At the DFT (r2SCAN) level, Al at the fcc Cu Σ27(115)[1-10] symmetric tilt grain boundary (most compressed Cu substitutional site, solute coverage 1/1.00 nm⁻²) (remark: this method missed its lab check) shows an energy of the segregated solute minus that of the solute on a substitutional site in bulk Cu of 0.09 eV.